Computed values

C1 Si1 [P3m1] | GW (G₀W₀@HSE06) | computed smallest direct gap: 3.816 eV; vs expt.: C1 Si1 (cubic, F-43m): smallest direct gap 6.0 eV (300 K)
cubic Heusler Mn3Ge [Fm-3m] | DFT-r2SCAN (remark: doubtful) | volume: 13 Å³/atom
CH3SiNO [Pnma] | r²SCAN+D3(BJ) | mean electron mass: 1.08 m_e
Ga2 Ir2 La1 [P4/nmm] | DFT-HSE06 | density of states within about 0.2 eV of the Fermi level: 0.345 states/eV per atom | shear modulus (Hill average): 44.13 GPa | Young's modulus (Hill average): 120.2 GPa | elastic constant C11: 217.3 GPa | elastic constant C12: 93.66 GPa | elastic constant C13: 118.6 GPa
Al1 La1 Pd4 [Cmmm] | PET-OMat-S (machine-learned potential) | volume: 19 Å³/atom
Cd1 Cl6 Cs1 In1 [P312], constrained to the CsGaCdCl6 lattice | SCAN | computed smallest direct gap: 4.349 eV
Cu1 Te2 Ti6 [P-62m] | PET-MAD-S 1.6 (machine-learned potential) | elastic constant C44: 68.36 GPa | Poisson's ratio (Hill average): 0.286 | longitudinal speed of sound in a polycrystal: 5.668 km/s | transverse speed of sound in a polycrystal: 3.101 km/s | elastic Debye temperature: 395.5 K
Ce2 Fe3 Ge9 La1 [Fmm2], +1.5% biaxial (001) strain at constant perpendicular cell length | PET-OMat-S (machine-learned potential) | energy relative to the unstrained cell: 5.694 meV/atom | mean in-plane stress, positive in tension: 3.150 GPa
Sc5Co4Ga [P4/mmm], +1.6% uniaxial strain along [100] | PBEsol+DMFT | largest lasting moment of a d shell in the paramagnet: 0.248 μB | largest instantaneous moment of a d shell: 1.431 μB | mass enhancement of the quasiparticles: 1.444
Au5 Hf1 [Cmmm] | DFT-PBEsol | bulk modulus: 168 GPa
Te2 V1 [R3m] | PBEsol+DMFT | computed band gap: 0.0 eV
Sr3IrC3P2N [Pm] | DFT-HSE06 | mean distance from the Ir site to its 3 nearest neighbours: 1.870 Å
ZrTaPt8 [Cmmm], on the lattice of ZrTaAu8 | DFT-HSE06 | computed band gap: 0.0 eV
Mo1 O6 W1 [P4/mmm] | DFT-HSE06 | computed smallest direct gap: 1.268 eV
C4 Nb3 Ti3 [P3m1] | PET-OMat-S (machine-learned potential) | volume: 13 Å³/atom
α-tetrathiafulvalene (C6H4S4) | rVV10 (remark: without LO-TO splitting) | top optical phonon: 3140 cm-1
H2Zn2O3 [P-3m1] | rev-vdW-DF2 | density: 4.846 g/cm³ | mean distance to the nearest neighbour: 1.469 Å | lattice constant a: 3.136 Å | lattice constant c: 7.271 Å | mean distance from the Zn site to its 6 nearest neighbours: 2.141 Å
Fe1 Nb2 S5 Te1 [Cm] | DFT (LDA) (remark: doubtful: it includes the strain energy of another functional's geometry) | energy of formation: -1.0 eV/atom
Cl5 Hf2 O1 [I4/mmm], (001)-plane biaxial strain: +1% | mBEEF | density of states within about 0.2 eV of the Fermi level: 0.344 states/eV per atom
Na2ScInCl6 [R3], +2.25% uniaxial strain along [1-100], other dimensions held | DFT-r2SCAN (remark: doubtful) | mean electron mass: 5.31 m_e
As2 Ga2 Se3 Te3 [P2/m], uniaxial strain ∥ [010]: -1% | DFT-r2SCAN (remark: doubtful) | longest distance from Te to its first shell of neighbours: 2.906 Å
Cu1 Pd1 Pt2 Sc4 [R-3m] | DFT-PBEsol | energy of formation: -0.9 eV/atom
SbAs3Se2Te4 [Pm] | rev-vdW-DF2 | median energy of the optical transitions: 1.563 eV
Sc2Pd2Ge3 [Cmcm], on the lattice of Sc2Ni2Ge3 | DFT-PBEsol | density of states within about 0.4 eV of the Fermi level: 0.400 states/eV per atom
As1 Ca1 F1 [Cmcm] | DFT-PBEsol | energy of formation: -2.3 eV/atom
Ru1 Sn2 [P4/mmm] | DFT-HSE06 (remark: doubtful: it includes the strain energy of another functional's geometry) | energy of formation: -0.2 eV/atom
C2 Mn4 P1 Se1 [P-6m2] | DFT-r2SCAN | density of states within about 0.2 eV of the Fermi level: 0.448 states/eV per atom | spin polarisation near the Fermi level: 8.42 % | shear modulus (Hill average): 74.68 GPa | Young's modulus (Hill average): 185.3 GPa | elastic constant C11: 209.3 GPa | elastic constant C12: 58.56 GPa
Cu1 Mg2 [Fm-3m], constrained to the Mg2Ni lattice | EAM (force field) | longitudinal speed of sound in a polycrystal: 3.964 km/s | transverse speed of sound in a polycrystal: 1.048 km/s | elastic Debye temperature: 126.8 K
TiSnS2Te2 [P-3m1] | rev-vdW-DF2 (remark: doubtful: it relaxed to a cell whose proportions differ from the given one's by over 8%) | volume: 24 Å³/atom
B1 TaC, (001)-plane biaxial strain: +1.6% | DFT-r2SCAN | density of states within about 0.2 eV of the Fermi level: 0.306 states/eV per atom | mean Fermi velocity: 9.891 10⁵ m/s | mean in-plane stress, positive in tension: 12.59 GPa
Co1 Fe1 Ta1 Ti1 [F-43m] | DFT-PBEsol | density of states within about 0.2 eV of the Fermi level: 0.842 states/eV per atom | mean Fermi velocity: 3.186 10⁵ m/s | spin polarisation near the Fermi level: 41.61 % | shear modulus (Hill average): 71.20 GPa | Young's modulus (Hill average): 192.3 GPa | elastic constant C11: 313.4 GPa
Mg2 Sb3 V1 [Cmcm] | SevenNet-l3i5 (machine-learned potential) (remark: without LO-TO splitting) | top optical phonon: 284 cm-1